crystal & space group & system & method & remark & result \\
\hline
W(110) (clean surface) & - & reaction [C6H5N]H* + Mo(NMe2)4 → [C6H5N]Mo(NMe2)3* + HNMe2 (Mo(NMe2)4 = tetrakis(dimethylamido)molybdenum) at a full inhibitor layer of aniline (bound by aniline → C6H6N* + ½ H2; 2.0 per nm²), slab cell with a surface area of 1.48 nm² & r²SCAN+rVV10 & - & Bader atomic charge of the H atom taking part in the reaction, at the transition state 0.48 e; Bader atomic charge of the Mo atom taking part in the reaction, at the transition state 2.06 e \\
O at a Σ = 5 (001) twist boundary in fcc Rh & - & 0.72 nm² per solute atom & DFT-r2SCAN & not checked against measurements & E$_{FS}$^seg (interstitial site in bulk Rh, solute unmoved by the cleavage, negative = binding) -2.87 eV \\
Ta at the Σ7 (0001) twist boundary in hexagonal close-packed Ru & - & 1.33 nm² per solute atom & RPBE & only its sign in r2SCAN was checked against measurements & Rice-Wang embrittlement energy per solute atom, signed negative for embrittlers and positive for cohesion enhancers, solute not redistributed after cleavage 0.04 eV \\
gas-phase dissociative electron attachment e⁻ + AlMe2Cl → AlMeCl + CH3⁻ & - & - & CCSD(T)//ωB97X-D3(BJ) & not checked against measurements & thermochemical threshold at 0 K 3.49 eV \\
Ru(cyclo[C(CHCH3)CHCHCHCH]) adsorbed on Al-terminated RuAl(100) precovered with 7.4 Al per nm² & - & 1.07 nm² cell & optB88-vdW//rev-vdW-DF2 & the same calculation in rev-vdW-DF2 missed its lab check on clean surfaces & formation energy with Ru(s), CH$_{4}$(g) and H$_{2}$(g) as reference states 5.32 eV; E$_{ads}$ − E$_{ads}$(clean surface), positive if weaker -1.12 eV \\
HfOF$_{2}$ in the amorphous phase & - & reaction Hf(CH3)2* + F* + CH4(g) → Hf(CH3)3* + HF(g) at a top Hf atom (originally bonded to 6 F), A = 1.39 nm² per surface cell & rev-vdW-DF2//r²SCAN+rVV10 & not checked against measurements; one site of one small amorphous model & reaction energy of the ligand uptake step 2.43 eV \\
reduced-density amorphous InGaZnO$_{4}$ (ρ = 5.53 g cm⁻³) & - & In atom (bonded to 6 O; 3.02 Å from the defect) at interstitial H (charge -1; as a hydroxyl; nearest metals Zn at 2.3 Å, In at 2.5 Å, In at 2.6 Å, In at 3.0 Å and Ga at 3.5 Å) & HSE06 on r²SCAN geometries & such values missed their lab check, which had only other elements; a learned potential made the glass; metals trap two of the electrons, and in HSE06 such forms are almost never as stable as charge +1; includes a lasting rearrangement of the glass & indium-115 quadrupolar coupling C_Q 150 MHz \\
non-crystalline Si$_{3}$N$_{4}$ with 4.3 surface NH$_{2}$ and 4.3 surface NH per square nanometer & - & trichloro(cyclopentadienyl)hafnium adsorbed on a full inhibitor layer of acetic acid (bound by AcOH + NH2* → C2H3O2* + NH3; 4.3 per nm²), less one molecule per cell,, slab cell with a surface area of 1.16 nm² & transition-state theory on optB88-vdW//r²SCAN+rVV10 & not checked against measurements; one patch of a glass that a learned potential made; the slab has a lower form; with estimated vibrations & Arrhenius desorption activation energy of the intact molecule at 250 °C 1.50 eV; 150 °C rate constant for desorption as the intact molecule, as log10(k/s⁻¹) 1.7; 250 °C rate constant for desorption as the intact molecule, as log10(k/s⁻¹) 5.1; 350 °C rate constant for desorption as the intact molecule, as log10(k/s⁻¹) 7.4 \\
bare Au(111) & - & reaction MoCl5 → MoCl4* + Cl* (dissociative adsorption), 1.16 nm² cell & transition-state theory on r²SCAN+rVV10 & this method missed its lab check on barriers & log10(k/s⁻¹) from the adsorbed state at 100 °C 7.4; log10(k/s⁻¹) from the adsorbed state at 200 °C 8.5; log10(k/s⁻¹) from the adsorbed state at 300 °C 9.2; log10(k/s⁻¹) from the adsorbed state at 400 °C 9.6 \\
graphite(0001) & - & one impact of a neutral 14 eV Ar atom, incident at 60° from the normal, on a line that passes 1.74 Å from C at the top and 1.03 Å from C at the top, slab at 0 K & r²SCAN molecular dynamics & not checked against measurements; one trajectory, not a mean & E$_{kin}$(reflected Ar) 9.43 eV; final-to-initial energy ratio of scattered Ar 67.3 %; θ$_{f}$ (scattered Ar, from normal) 66 °; scattering angle θ of reflected argon (from the direction of incidence) 54 ° \\
4H-silicon carbide & - & C–vacancy defect pair (C$_\text{Si}$–V$_\text{Si}$), 4H polytype, charge -1, spin 3/2, on the hexagonal site of Si and the quasi-cubic site of Si, about Cs symmetry, nucleus: Si with 4 C at 1.87 to 1.92 Å, 1.88 Å from the atom with the most spin, mean of 2 alike & PBEsol on HSE06 geometries & the isotropic part lacks core polarization & ²⁹Si isotropic hyperfine coupling constant 9.45 MHz; ²⁹Si anisotropic hyperfine parameter b (with A∥ = a + 2b) 0.16 MHz \\
gas-phase reaction Bi(NEtMe)3 → BiH(NEtMe)2 + MeN=CHMe & - & - & transition-state theory on r²SCAN-D4//PBE0-D3(BJ) & not checked against measurements & log10 of the high-pressure-limit unimolecular rate constant k∞ in s⁻¹ at 200 °C -5.3; log10 of the high-pressure-limit unimolecular rate constant k∞ in s⁻¹ at 300 °C -2.0; log10 of the high-pressure-limit unimolecular rate constant k∞ in s⁻¹ at 400 °C 0.3 \\
bare Mo(110) slab & - & C atom (in C4F4; bonded to 2 F and C, and to Mo of the surface) of reacted hexafluorobutadiene (split into C4F4 (on Mo) and 2 × F (on Mo)), adsorbate coverage of 0.89 per nm² & PBEsol ΔSCF on r²SCAN+rVV10 geometries & its lab check passed, but had no case like this; other products may be lower & C 1s core-level binding energy (CLBE, Fermi-level reference, aligned to one measured peak) 287.18 eV \\
amorphous SiO$_{2}$ surface carrying 4.1 × 10¹⁴ OH/cm² & - & band of the rock of CH3 bonded to N (mixed with the antisymmetric deformation of CH3 bonded to N; the highest in wavenumber of 4 such; one mode per cell) at the reacting site after the step O-H* + O-Hf(C5H5)(NMe2)2* → (O)2Hf(C5H5)(NMe2)* + HNMe2 (earlier: HfCp(NMe2)3 binds at O-H and loses NMe2 as HNMe2), A$_{cell}$ = 1.5 nm² & rev-vdW-DF2 & not checked against measurements; one small patch, and a learned potential made the glass; the product may have lower forms & I$_{IR}$ per cell (E ⊥ surface) 1.5 km/mol \\
CH$_{3}$N(CH$_{2}$)CH$_{2}$CH(CH$_{3}$)O* on Ni(111) & - & - & optB88-vdW//rev-vdW-DF2 & the same calculation in rev-vdW-DF2 missed its lab check & formation energy w.r.t. CH$_{4}$(g) + NH$_{3}$(g) + H$_{2}$O(g) + H$_{2}$(g) 3.54 eV \\
Ga-substituted wurtzite Al$_{0.83}$Sc$_{0.17}$N (8.33% cation-site substitution) & - & stress-free, Al$_{36}$Sc$_{8}$Ga$_{4}$N$_{48}$ SQS supercell, one configuration & r²SCAN+rVV10 & - & CN_eff(N) 3.9; average bond length of N 1.920 Å \\
Si(111) with top-site H termination (one H per top Si atom) and 2.6 I per nm² substituted for H & - & removal of one surface atom as SiI(g), A = 1.15 nm² per surface cell & r²SCAN+rVV10 & not checked against measurements; an upper bound & removal energy at the easiest site found, with any ligands taken from the surface 6.48 eV \\
a shorted capacitor of polar (Pca21) Hf0.5Zr0.5O2 (111) between Ir(111) electrodes & - & 8 cation planes thick, ordered alloy, fcc Ir strained to fit the film, abrupt single-domain model, polarization counted from cubic fluorite, planes counted from the interface that the polarization points away from & r²SCAN+rVV10 & not checked against measurements & average Bader charge of the cations in cation plane 7 2.67 e; average Bader charge of the cations in cation plane 8 2.55 e \\
gas-phase dissociative electron attachment e⁻ + HfI(NMe2) → Hf(NMe2) + I⁻ & - & - & PBE0-D3(BJ)//ωB97X-D3(BJ) & not checked against measurements & thermochemical threshold at 0 K 0.75 eV \\
polar o-Hf$_{0.5}$Zr$_{0.5}$O$_{2}$ co-doped on the cation sublattice with Ca (6.25%) and W (6.25%) & - & zero external stress, single Hf$_{14}$Zr$_{14}$Ca$_{2}$W$_{2}$O$_{64}$ SQS cell, concerted ferroelectric switching via tetragonal geometry & DFT-PBEsol & the same calculation in r2SCAN+rVV10 missed its lab check; real films switch at far lower fields & intrinsic switching field from the maximum slope of the energy path, forward 9.5 MV/cm; theoretical intrinsic coercivity from the steepest slope of the polarization-reversal path, backward 9.5 MV/cm \\
hafnium oxide & P2$_{1}$/c & baddeleyite phase, a < b < c, β = 100°, uniaxial compression along [010], all other stress components relaxed & DFT-r2SCAN & past the first instability in r2SCAN & ε$_{trans}$ (⊥ load, ⊥ [100]) at ε$_{axial}$ = −10% 4.5 % \\
product adduct in the gas-phase ligand-exchange reaction of ZrF$_{4}$ with Al(C$_{2}$H$_{5}$)$_{3}$ to give Zr(C$_{2}$H$_{5}$)F$_{3}$ and Al(C$_{2}$H$_{5}$)$_{2}$F & - & total electron spin 0 & PBE0-D3(BJ)//ωB97X-D3(BJ) & not checked against measurements & enthalpy minus the summed enthalpies of the isolated reactants, all at 298 K -125.6 kJ mol⁻¹ \\
gas-phase reaction SiH3(vinyl) → SiH4 + C2H2 & - & - & transition-state theory on CCSD(T)//PBE0-D3(BJ) & not checked against measurements & log10 of the high-pressure-limit unimolecular rate constant k∞ in s⁻¹ at 200 °C -30.1; log10 of the high-pressure-limit unimolecular rate constant k∞ in s⁻¹ at 300 °C -22.4; log10 of the high-pressure-limit unimolecular rate constant k∞ in s⁻¹ at 400 °C -17.0 \\
free pair of neutral indium and tungsten atoms & - & lowest-energy electronic solution found, classical scattering integral over the repulsive part of the pair potential, W impact on In at rest, energy as E$_{lab}$ & scalar-relativistic r²SCAN & not checked against measurements & elastic stopping cross section at 260 eV 678 eV Å²; elastic stopping cross section at 780 eV 1310 eV Å²; elastic stopping cross section at 2601 eV 2510 eV Å²; elastic stopping cross section at 7803 eV 4260 eV Å² \\
defect complex of Mg_Ga and H near the interface of amorphous Al$_{2}$O$_{3}$ on amorphous InGaZnO$_{4}$ & - & z = 2.3 Å into amorphous InGaZnO$_{4}$, with z = 0 at interface 1 & DFT-r2SCAN & one site in one model; includes a wider rearrangement of the stack; not checked against measurements & H binding energy at fixed charge state q = +1 (free-atom reference, positive = bound) 3.97 eV; binding energy of H relative to a free H atom (positive if bound), Fermi level at the VBM of amorphous InGaZnO$_{4}$ 4.80 eV \\
c-Ge (Fd-3m) at a substitutional P doping level of 2.0×10²⁰ cm⁻³ (atomic fraction 0.463%) & - & periodically repeated neutral dopants, lattice constants fixed at the undoped r2SCAN values, no SOC, L-point conduction band edge & LAK on r²SCAN geometries & the same calculation in HSE06 missed its lab check; the sampled k-points may miss some valleys & Fermi level relative to the valence band maximum 0.918 eV; doping-induced increase in optical bandgap 0.140 eV; optical m* for n-type carriers 0.156 m₀; unscreened plasma energy ħω_p 1.34 eV \\
Si$_{32}$P$_{4}$O$_{74}$ supercell representing PSG with Si/P = 8 & - & reaction Si-O + HBr → Si-Br + H-O of one molecule with one Si-O bond, one site chosen for a low-lying TS, d(Si–O) = 1.63 Å, ∠Si–O–Si = 126°, 4 O on the attacked Si, 2 Si on the leaving O & PBE0-D3(BJ) on r²SCAN+rVV10 geometries & the same calculation in r2SCAN+rVV10 missed its lab check on reaction energies; the glass is a bond-switching model; the attacked bond doesn't fully break & reaction energy ΔE referenced to the isolated molecule and the bare glass, negative if favorable 0.25 eV \\
c-indium oxide & - & O-site B (B$_\text{O}$), growth conditions chosen to minimise the dopant's formation energy, chemical potentials of -2.19 eV (B) and -3.07 eV (O) referenced to the elements & r²SCAN with HSE06 band edges & an unsure finite-size correction; not checked against measurements & E$_{form}$ at the VBM (q = +5) -8.53 eV; E$_{form}$ at the VBM (q = +4) -6.88 eV; formation energy (E$_{F}$ = E$_{g}$/2) -2.01 eV \\
electron-induced loss of a singly charged iodine cation from gas-phase AuI$_{2}$ leaving neutral AuI and 2 free electrons & - & - & PBE0-D3(BJ)//ωB97X-D3(BJ) & not checked against measurements & thermochemical threshold at 0 K 12.42 eV \\
monoclinic zirconia & P2$_{1}$/c & O-site N (N$_\text{O}$), most stable geometry for each charge state & DD-r²SCAN & the supercell may bias an open shell's anisotropy; not checked against measurements & change in formation energy per unit tensile biaxial strain in the (001) plane for charge state +2 with the Fermi level at the valence band maximum -14 meV/%; rate of change of formation energy with axial tensile strain, stress applied along [100] only, charge +2, electron chemical potential at the valence band maximum 15 meV/% \\
aqueous cleavage of the In-O bond of In(OH)2(H2O)-OGa(OH)2(H2O) (a cluster model of an oxide of In, Ga, Zn or Sn, such as IGZO or ITO) by F⁻ & - & 3 additional explicit water molecules, 1 M etchant, pathway in which the metal first binds the incoming group & B3LYP-D4/C-PCM & this method missed its lab check; the metal has fewer neighbors than in many solids, so may react far more easily than its film; the metal may hold too few waters; ωB97M-V's barriers on metals are below measured ones; forms with a further bridge, which can be much lower, were left out & Gibbs free energy at 25 °C of the upper point relative to the lower point (points taken from the ωB97M-V barrier) 29.0 kJ mol⁻¹ \\
splitting of CHCCHCHC* into co-products CHCCH* and CHC* on the (111) face of copper & - & - & optB88-vdW//rev-vdW-DF2 & not checked against measurements & reaction energy with each species adsorbed separately 1.08 eV \\